{"formula": "fluorinated monoclinic HfO2(-111), with 18.3 F per nm²", "case": "one impact of a neutral 15 eV Ar atom, incident along the normal, aimed at a point 0.1 Å from the middle of the widest gap between the top atoms, on a line that passes 1.73 Å from F 1.0 Å above the top and 1.85 Å from F 0.3 Å above the top, slab at 0 K, depths below the host's highest atom, negative above it", "xc": "r²SCAN molecular dynamics", "remark": "the total energy wasn't well conserved; one trajectory, not a mean", "increase in potential energy at t = 1.3 fs [eV]": -0.03, "increase in potential energy at t = 8.9 fs [eV]": -0.01, "increase in potential energy at t = 16.6 fs [eV]": 0.35, "increase in potential energy at t = 24.5 fs [eV]": 1.90, "increase in potential energy at t = 33.5 fs [eV]": 7.67, "increase in potential energy at t = 37.7 fs [eV]": 10.77}
{"formula": "amorphous InGaZnO4 (cooled at 270 K/ps)", "case": "Zn atom (bonded to 4 O; 3.77 Å from the defect) at interstitial H (charge -1; as a hydroxyl; nearest metals Ga at 2.4 Å, In at 2.6 Å, In at 2.6 Å, Zn at 3.0 Å and Ga at 3.2 Å)", "xc": "r2SCAN", "remark": "not checked against measurements; a learned potential made the glass; it may ionize in a larger cell; metals trap two of the electrons, and in HSE06 such forms are almost never as stable as charge +1; includes a lasting rearrangement of the glass; without the cell's charged background, about 0.2 eV higher per unit of positive charge; with the core hole its sign may differ", "initial-state zinc 1s core-electron binding energy minus its mean value in the film without defects [eV]": -0.03, "ΔEB(Zn 1s, initial state) with respect to the same site in the defect-free cell [eV]": -0.01}
{"formula": "silicon carbide", "sg": "P63mc, no. 186", "case": "fluorine replacing carbon at the silicon-core 90° Shockley partial basal dislocation, 4H polytype, Burgers vector 1/3⟨1-100⟩, line along ⟨11-20⟩, glide plane (0001), core structure: glide set, with the double-period reconstruction, one defect per 12.3 Å of line", "xc": "HSE06 on r²SCAN geometries", "remark": "the same calculation in r2SCAN missed its lab check in Si", "binding energy to the dislocation (positive = attractive) at a Fermi level 0.6 eV above the VBM [eV]": 1.28, "binding energy to the dislocation (positive = attractive) at a Fermi level 2.91 eV above the VBM [eV]": 3.55}
{"formula": "gaseous VO(OMe)", "case": "name: methoxooxovanadium", "xc": "PBE0-D3(BJ)//ωB97X-D3(BJ)", "remark": "the singlet is spin-contaminated, so the true gap is probably about twice this", "electronic energy of the singlet state with respect to the triplet state [eV]": 0.33}
{"formula": "surface reaction Ti(CH3)Cl2* + AlH3Cl* → TiH(CH3)Cl2* + AlH2Cl* on the Al-terminated γ-TiAl(110) surface", "xc": "harmonic transition-state theory on optB88-vdW//rev-vdW-DF2", "remark": "the same calculation in rev-vdW-DF2 missed its lab check on barriers; a bond is so stretched that an adsorbate may be little more than its pieces; no saddle, as the path falls straight to the products", "log10 of the forward rate constant in site⁻¹ s⁻¹ at 200 °C and unit coverages": 11.9, "log10 of the forward rate constant in site⁻¹ s⁻¹ at 300 °C and unit coverages": 12.0, "log10 of the forward rate constant in site⁻¹ s⁻¹ at 400 °C and unit coverages": 12.1, "lg(k_rev/s⁻¹) at 300 °C, site-normalised, unit coverages": 10.2}
{"formula": "amorphous SiO2 with 4.1 OH per nm²", "case": "reaction O-H* + InMe3 → O-InMe2* + CH4 (InMe3 = trimethylindium), 1.45 nm² cell, gas at 10 Pa", "xc": "transition-state theory on optB88-vdW//r²SCAN+rVV10", "remark": "r2SCAN+rVV10 missed its lab check on sticking probabilities; one patch of a glass that a learned potential made; the slab has a lower form", "activation energy of the reaction from the adsorbed state, from the local Arrhenius slope at 250 °C [eV]": 0.03, "log10 of the first-order rate constant for reaction of the adsorbed species, in s⁻¹, at 250 °C": 12.4, "log10 kr (reverse reaction, kr in s⁻¹) at 250 °C": -3.1, "log10 of the reaction probability at 250 °C": 0.0}
{"formula": "a free-standing (01-11) film of 6 cation layers cut from hexagonal (P-3m1) La2O3", "case": "indexed on a 3.9 × 3.9 × 6.1 Å cell, 2×1 cell, with 1 NH3 taken up on each face per 55 Å² cell", "xc": "one-shot HSE06 on r²SCAN+rVV10 orbitals and geometries", "remark": "not checked against measurements; sensitive to the arrangement of H", "ionization energy shift with respect to the bare film (referenced to the bulk band edge, average of both faces) [eV]": -0.08}
{"formula": "gaseous BH2(NHtBu)", "case": "name: (tert-butylamino)borane", "xc": "ωB97X-D3(BJ)", "net Hirshfeld charge on the B atom [e]": 0.10, "Hirshfeld charge on each terminal H atom bonded to the central B [e]": -0.07, "Hirshfeld charge on the tert-butylamido ligand [e]": 0.04}
{"formula": "(Li, V) co-doped layered hexagonal AlN with 16.7% Li and 16.7% V on the cation sites, layers held flat", "case": "zero stress, one Al32Li8V8N48 special quasirandom structure (SQS)", "xc": "LDA", "remark": "not checked against measurements; an electronic state is unsure", "lattice parameter a [angstrom]": 3.295, "lattice constant c [angstrom]": 4.093}
{"formula": "Ru(0001) (clean surface)", "case": "tetraisopropoxohafnium adsorbed on a full inhibitor layer of aniline (bound by aniline → C6H6N* + ½ H2; 1.9 per nm²), less one molecule per cell,, 1.57 nm² surface unit cell", "xc": "transition-state theory on optB88-vdW//r²SCAN+rVV10", "remark": "not checked against measurements; with estimated vibrations", "Arrhenius activation energy of molecular desorption at 250 °C [eV]": 2.50, "base-10 logarithm of the rate constant for desorption of the intact molecule in s⁻¹ at 150 °C": -8.3, "base-10 logarithm of the rate constant for desorption of the intact molecule in s⁻¹ at 250 °C": -2.6, "base-10 logarithm of the rate constant for desorption of the intact molecule in s⁻¹ at 350 °C": 1.3}
{"formula": "unimolecular decomposition TaHF4⁻ → H⁻ + TaF4 in vacuum", "xc": "ωB97M-V//ωB97X-D3(BJ)", "remark": "not checked against measurements", "D(0 K) [eV]": 3.35}
{"formula": "thermal ALD of Mo on Mo(110) from MoO2Br2, then O2", "case": "doses: 10 Pa for 2 s then 100 Pa for 10 s, with 5 s purges", "xc": "a mean-field microkinetic model on r²SCAN+rVV10//rev-vdW-DF2 (worse than guessing on published processes)", "remark": "this model missed its lab check; saturation is unsure, as dense layers rebuild the surface; no growth of Mo, with solid MoO2 favoured; that may be false, as this functional puts deposition too far uphill", "net Mo growth per cycle at 100 °C [atoms/nm²]": 0.00, "net Mo growth per cycle at 200 °C [atoms/nm²]": 0.00, "net Mo growth per cycle at 300 °C [atoms/nm²]": 0.00, "net Mo growth per cycle at 400 °C [atoms/nm²]": 0.00}
{"formula": "the Σ17 (530)[001] symmetric tilt grain boundary in bcc Ta", "xc": "r2SCAN", "remark": "not checked against measurements", "separation work with plain, relaxed crystal surfaces as the final state [J m⁻²]": 4.02, "bulk work of separation W_sep for the same planes as the GB [J m⁻²]": 5.43}
{"formula": "gaseous RhO2", "xc": "PBE0-D3(BJ)", "μD [D]": 0.88, "orbital energy of the HOMO, ε_HOMO [eV]": -7.63, "calculated HOMO-LUMO gap (E_LUMO − E_HOMO) [eV]": 3.08, "ZPVE [kJ mol⁻¹]": 13.0, "S⦵ at 298 K [J/(mol K)]": 270}
{"formula": "bare TiN(100)", "case": "reaction [C5H8O2]H* + RuO4 → [C5H8O2]ORuO2(OH)* at a full inhibitor layer of pivalic acid (bound by tBuCOOH → C5H9O2* + ½ H2; 3.9 per nm²), 1.78 nm² cell", "xc": "r²SCAN+rVV10", "remark": "an unconfirmed saddle; the reference layer relaxed to a lower form", "length of the reacting H–O bond in the transition-state structure [angstrom]": 1.06, "length of the reacting C–O bond in the transition-state structure [angstrom]": 2.18, "length of the reacting C–H bond in the transition-state structure [angstrom]": 1.61}
{"formula": "bcc Mo(110) / D023 Al3Zr(114) junction", "case": "written bottom/top, 16:2 surface unit cells matched, mismatch strain up to 1.9%, each crystal twisted by 15° from the previous one (close-packed rows)", "xc": "LAK + Landauer transport", "remark": "the same calculation in r2SCAN missed its lab check on sharp joins of pure metals; an idealized interface", "RA product [fΩ m²]": 2.13, "mean probability of electron backscattering into the lower Mo for incidence from that side [%]": 76.5, "⟨R⟩ from the top Al3Zr side [%]": 32.9, "Landauer conductance per unit cross-sectional area [×10¹⁵ S/m²]": 0.2563}
{"formula": "CHCCCHC(ads) → CHCC(ads) + CHC(ads) on C49-TiSi2(021) (Si termination, a < c < b)", "xc": "RPBE//rev-vdW-DF2", "remark": "not checked against measurements; the surface itself rearranges", "surface reaction energy ΔE, each adsorbate in its own cell [eV]": 0.14}
{"formula": "gaseous GeCl2", "case": "name: germanium dichloride", "xc": "CCSD(T)//ωB97X-D3(BJ)", "VIE [eV]": 10.53}
{"formula": "bare silicon (001) wafer surface, 2×1 reconstructed", "case": "reaction Si2H6(g) → Si2H5* + H* (dissociative adsorption; Si2H5 goes to the Ge atom and H to the Si atom) at neighbouring atoms of two dimers in one row (bare Si and bare Ge), surface cell area 2.36 nm²", "xc": "HSE06-D3(BJ)//r²SCAN+rVV10", "remark": "not checked against measurements", "adsorption energy before reaction, E(adsorbed) − E(separated) [eV]": -0.81}
{"formula": "amorphous indium-zinc oxide (1:5 In:Zn)", "case": "O atom (bonded to 2 In and 2 Zn; 2.71 Å from the defect) at interstitial H (charge -1; as a hydroxyl; nearest metals Zn at 2.3 Å, Zn at 2.4 Å, Zn at 2.4 Å, Zn at 2.5 Å and In at 2.8 Å)", "xc": "r2SCAN", "remark": "such values missed their lab check; a learned potential made the glass; it may ionize in a larger cell; metals trap two of the electrons, and in HSE06 such forms are almost never as stable as charge +1", "¹⁷O C_Q [MHz]": -1.83, "asymmetry ηQ of the quadrupole coupling tensor": 0.63}
{"formula": "aqueous [In(NH3)(H2O)5]³⁺", "case": "octahedral, singlet", "xc": "B3LYP-D4/C-PCM with 12 explicit outer waters", "mean coordination bond length ⟨In–NH3⟩ [angstrom]": 2.216, "mean In–O(water) bond distance [angstrom]": 2.217, "number of hydrogen bonds donated to outer-sphere water molecules": 12, "count of accepted hydrogen bonds from outer-sphere water": 2}
{"formula": "intermetallic CaCuBi", "sg": "P63/mmc, no. 194", "case": "r2SCAN-optimized geometry", "xc": "r²SCAN + Boltzmann transport with a constant relaxation time", "remark": "this method missed its lab check on Hall coefficients for a constant mean free path; without dispersion, so weakly bound layers or chains may lie too far apart; its Fermi surface is small, so slight doping could change this greatly; it has a gap, or nearly one, in some functional, so may be no metal; the mean Hall coefficient's sign depends on the scattering that is assumed; so anisotropic that a polycrystal's value can lie far from the mean", "normal Hall coefficient at 295 K (low field along a, negative for n-type conduction) [×10⁻¹⁰ m³/C]": 814, "weak-field ordinary Hall constant at 295 K for a c-axis field (positive if hole-like) [×10⁻¹⁰ m³/C]": 2700, "orientationally averaged weak-field ordinary Hall coefficient at 295 K [×10⁻¹⁰ m³/C]": 1440}
{"formula": "4-atom molybdenum cluster supported on β-Si3N4(10-10) bearing 4.5 NH2 and 4.5 NH per square nanometre", "case": "adsorption only, no surface reaction", "xc": "HSE06+D3(BJ)//r²SCAN+rVV10", "remark": "the same calculation in r2SCAN+rVV10 missed its lab check; may include a change of the surface itself; rests on an intact structure that is metastable against reacting with the surface", "energy of the heaped or upright form less the flat-lying form [eV]": -0.03}
{"formula": "SiICH2CHCH2* -> SiCH2CHCH2* + I* on RhSi(011) with the MnP structure, Si-terminated, in the b < a < c setting", "xc": "harmonic transition-state theory on optB88-vdW//rev-vdW-DF2", "remark": "the same calculation in rev-vdW-DF2 missed its lab check on barriers", "log10 k_fwd (s⁻¹) at 200 °C": 9.7, "log10 k_fwd (s⁻¹) at 300 °C": 10.2, "log10 k_fwd (s⁻¹) at 400 °C": 10.6, "lg(k_rev/s⁻¹) at 300 °C, site-normalised, unit coverages": 9.0}
{"formula": "hydroxylated tetragonal SrTiO3(001), SrO-ended, with 3.3 OH that bridge two Sr and 3.3 lattice OH per nm²", "case": "etch step *Sr + *OH + HCl(g) → *Sr-Cl + H2O(g) (HCl turning OH into H2O, with its Cl going to Sr), surface unit cell of 1.21 nm²", "xc": "r²SCAN+rVV10", "remark": "not checked against measurements; the surface is metastable, as it has a lower form", "overall reaction energy, separated reactants to separated products [eV]": -0.51, "best-site net reaction energy including product desorption, relative to the separated reactants [eV]": -1.12, "energy of reaction from the isolated reactants to the adsorbed products, without desorption [eV]": -1.74}
{"formula": "conversion of [Zr(OH)4(H2O)2] to [Zr(C4H3O6)(OH)(H2O)4] in water with uptake of C4H6O6 and release of H2O", "case": "ligand, in any protonation state: L-tartrate", "xc": "r²SCAN-D4/SMD//B3LYP-D4 with 12 explicit outer waters", "remark": "not checked against measurements, and ωB97M-V/SMD's mean absolute error on binding constants is 1.8 log units", "log Keq at 25 °C": 10.5}
{"formula": "the aqueous cleavage of the Si-N bond of Si(NH2)2F-NHSiH3 (a cluster model of silicon nitride) by H2F3⁻", "case": "3 further explicit waters, etchant at 1 mol/L, associative path", "xc": "LC-ωPBE-D3(BJ)/SMD//B3LYP-D4", "remark": "this method missed its lab check", "G_rel of the reactant complex (RC) at 25 °C, with the infinitely separated reactants set to zero [kJ mol⁻¹]": 13.3, "relative Gibbs energy of TS1 (Si-F formation, 25 °C, separated reactants taken as zero) [kJ mol⁻¹]": 38.7, "Gibbs energy change from the separated reactants to the first intermediate (adduct) at 25 °C [kJ mol⁻¹]": -33.5, "G_rel of the 2nd TS (H transfer, 25 °C, reference: reactants at infinite separation) [kJ mol⁻¹]": -20.3, "Gibbs free energy of the second intermediate (adduct) relative to the separated reactants at 25 °C [kJ mol⁻¹]": -42.5, "G(TS3, Si-O forming) − G(separated reactants) at 25 °C [kJ mol⁻¹]": -15.1}
{"formula": "a Si dangling bond (backed by three N) near the interface of Si3N4 on the polar faces of Al0.25Ga0.75N", "case": "5.1 Å into the amorphous Si3N4 from interface 2, the N face, (000-1), of Al0.25Ga0.75N against Si3N4, total charge 0, reaction: Si• + HF → Si-F + H", "xc": "HSE06 + transition-state theory with a kT/h prefactor", "remark": "one path at one site in one model; a higher saddle may be missing; more than one step, with one saddle converged; not checked against measurements", "log10 of the backward rate constant in s⁻¹, including ZPE correction, at 125 °C": 4.9, "log10 of the backward rate constant in s⁻¹, including ZPE correction, at 400 °C": 8.4}
{"formula": "hydroxyl-terminated α-Al2O3(0001), 15.3 bridging OH per nm²", "case": "reaction O-H* + HfBr4 → O-HfBr3* + HBr (first ligand exchange), surface cell area 1.37 nm²", "xc": "RPBE//r²SCAN+rVV10", "remark": "not checked against measurements", "adsorption energy before reaction, E(adsorbed) − E(separated) [eV]": -0.55, "reaction energy ΔE, separated reactants → separated products [eV]": -0.24, "E(separated products, best site found) − E(separated reactants) [eV]": -0.57, "energy of reaction from isolated reactants to adsorbed products, before any product desorbs [eV]": -0.32, "E_des of the gaseous product [eV]": 0.08}
{"formula": "single Cl-for-Al substitution in the terminating Al plane of RuAl(100)", "xc": "r²SCAN+rVV10 on rescaled rev-vdW-DF2 geometries", "remark": "the same calculation in rev-vdW-DF2 missed its lab check on pure metals; metastable, as the impurity lies over 1 eV lower away from the site", "substitution energy of Cl for Al (Cl referenced to gas-phase HCl minus ½ H2, Al to solid Al) [eV]": 2.41, "segregation energy relative to the equivalent site 5.8 Å below the surface (negative if this site is favored) [eV]": -2.85}
{"formula": "c-silicon", "case": "substitutional germanium impurity paired with the silicon self-interstitial, charge +1, spin 1/2, about Cs symmetry, nucleus: Ge with 4 Si at 2.39 to 2.43 Å, part of the defect, 3.09 Å from the atom with the most spin", "xc": "r²SCAN on HSE06 geometries", "remark": "this charge is never the stable one", "atomic spin population (Voronoi partitioning) [electrons]": 0.014}
{"formula": "O-site F dopant in amorphous InGaZnO (In/Ga/Zn = 3/1/1)", "case": "at the position of a host O atom formerly bound to In (2.03 Å), In (2.06 Å) and In (2.09 Å)", "xc": "HISS", "remark": "a learned potential made the glass; not checked against measurements; one site in one model; includes a lasting rearrangement of the glass", "E_CBM - E(+/-) [eV]": -1.01}